Computed values

1. TaNbCN in Pmm2: PBE maximum first-shell bond length around nitrogen 2.270 Å
2. CrWN2 in Pmm2, +2% uniaxial strain along [010]: PBEsol maximum first-shell bond length around nitrogen 2.140 Å, average transverse strain -0.400 %
3. orthorhombic Ta2Nb3C2N3 in Amm2: r2SCAN maximum first-shell bond length around nitrogen 2.291 Å
4. monoclinic InGa5N6 in Cm, -2% biaxial strain in the (001) plane: PBE maximum first-shell bond length around nitrogen 2.143 Å, perpendicular strain ε_⊥ along the (001) normal 1.479 %
5. Ta5NbN6 in Cm, -3% uniaxial strain along [010]: PBE maximum first-shell bond length around nitrogen 2.168 Å, average transverse strain 0.699 %
6. monoclinic Ge3Si3N8 in C2, +2% biaxial strain in the (010) plane: PBEsol maximum first-shell bond length around nitrogen 1.880 Å, perpendicular strain ε_⊥ along the (010) normal -2.164 %
7. monoclinic Sc5In2N7 in C2/m, -1.5% biaxial strain in the (001) plane: r2SCAN maximum first-shell bond length around nitrogen 2.329 Å, perpendicular strain ε_⊥ along the (001) normal 0.844 %
8. monoclinic SnMgGe2N4 in Cm, -2.4% biaxial strain in the (001) plane: PBEsol maximum first-shell bond length around nitrogen 2.047 Å, perpendicular strain ε_⊥ along the (001) normal 1.623 %
9. γ-P3N5 in Imm2, +1.2% biaxial strain in the (001) plane: PBEsol maximum first-shell bond length around nitrogen 1.761 Å, perpendicular strain ε_⊥ along the (001) normal -0.375 %
10. orthorhombic MgSiN2, -0.5% biaxial strain in the (010) plane: PBE maximum first-shell bond length around nitrogen 1.768 Å, perpendicular strain ε_⊥ along the (010) normal 0.422 %
11. orthorhombic AlBN2 in Pmm2, at 4.5 GPa: r2SCAN+rVV10 maximum first-shell bond length around nitrogen 1.551 Å, (V − V_0)/V_0 -8.778 %
12. monoclinic MgZnSi2N4 in Pc, -1.2% uniaxial strain along [010]: PBEsol maximum first-shell bond length around nitrogen 1.766 Å, average transverse strain 0.310 %
13. Zr2TaNb2N5 in Imm2, +2% uniaxial strain along [100]: r2SCAN maximum first-shell bond length around nitrogen 2.309 Å, average transverse strain -0.661 %
14. monoclinic Ta2NbCN2 in Pm, +0.75% uniaxial strain along [010]: r2SCAN maximum first-shell bond length around nitrogen 2.206 Å, average transverse strain -0.136 %
15. Sc3InN4 in C2/m, +0.75% biaxial strain in the (001) plane: PBE maximum first-shell bond length around nitrogen 2.357 Å, perpendicular strain ε_⊥ along the (001) normal -0.487 %
16. monoclinic Al3B5N8 in Pm, at 2 GPa: PBE+D3(BJ) maximum first-shell bond length around nitrogen 1.601 Å, (V − V_0)/V_0 -4.996 %
17. Ga3AlN4 in Pmc21, -3% uniaxial strain along [100]: PBE maximum first-shell bond length around nitrogen 1.985 Å, average transverse strain 0.682 %
18. Sc3InAlN5 in Cm, +2.4% biaxial strain in the (100) plane: r2SCAN maximum first-shell bond length around nitrogen 2.438 Å, perpendicular strain ε_⊥ along the (100) normal -1.184 %
19. monoclinic InGa2N3 in Cm, +2% biaxial strain in the (100) plane: PBE maximum first-shell bond length around nitrogen 2.231 Å, perpendicular strain ε_⊥ along the (100) normal -1.547 %
20. monoclinic Ga5Al3N8 in Cm, -1.2% biaxial strain in the (001) plane: PBE maximum first-shell bond length around nitrogen 1.980 Å, perpendicular strain ε_⊥ along the (001) normal 0.557 %
21. Al3PN2 in Cmc21, -4.5% uniaxial strain along [001]: PBE maximum first-shell bond length around nitrogen 1.961 Å, average transverse strain 1.085 %
22. orthorhombic ZnSiN2 in Pna2_1: r2SCAN maximum first-shell bond length around nitrogen 1.751 Å
23. monoclinic Nb2CN in C2/m, +3% uniaxial strain along [100]: r2SCAN maximum first-shell bond length around nitrogen 2.416 Å, average transverse strain -0.633 %
24. Zr3TiNb2N6 in Pm, +3% uniaxial strain along [100]: PBE maximum first-shell bond length around nitrogen 2.432 Å, average transverse strain -0.770 %
25. monoclinic GeSi2N4 in Pm, +2.4% biaxial strain in the (001) plane: PBEsol maximum first-shell bond length around nitrogen 1.853 Å, perpendicular strain ε_⊥ along the (001) normal -1.903 %
26. monoclinic Sc4In3N7 in C2/m, +1% uniaxial strain along [010]: PBE maximum first-shell bond length around nitrogen 2.355 Å, average transverse strain -0.280 %
27. monoclinic Ga5AlN5P in Cm, +0.5% uniaxial strain along [010]: PBE maximum first-shell bond length around nitrogen 2.090 Å, average transverse strain -0.122 %
28. Ga6N5P in Cm, +4.5% biaxial strain in the (001) plane: PBEsol maximum first-shell bond length around nitrogen 2.090 Å, perpendicular strain ε_⊥ along the (001) normal -3.328 %
29. orthorhombic Sc4InN5 in Immm, +2.4% uniaxial strain along [001]: r2SCAN maximum first-shell bond length around nitrogen 2.360 Å, average transverse strain -0.476 %
30. monoclinic HfZr2TiN4 in P2/m, +1.2% biaxial strain in the (001) plane: r2SCAN maximum first-shell bond length around nitrogen 2.299 Å, perpendicular strain ε_⊥ along the (001) normal -1.004 %
31. orthorhombic Nb3MoN4 in Pmm2: r2SCAN maximum first-shell bond length around nitrogen 2.234 Å
32. InAl2N3 in Cmc21: r2SCAN maximum first-shell bond length around nitrogen 1.900 Å